## borophosphosilicate glass with three B and two P to 14 Si (modelled as Si28B6P4O75), reaction P=O + HCl → P(Cl)-OH of one molecule with one P=O bond, at one 1.45 Å bond picked as typical, with the attacked P bonded to O at 1.45, O at 1.57, O at 1.57 and O at 1.58 Å, and the double bond's O to 1 P, at the transition state
r²SCAN+rVV10 results
remark: the glass is a bond-switching model
q$_{Bader}$(attacked P): 3.54 e
net Bader charge on the double-bond oxygen: -1.37 e
AIM charge on the chlorine atom from the reactant molecule: -0.55 e
net Bader charge on the transferring H: 0.65 e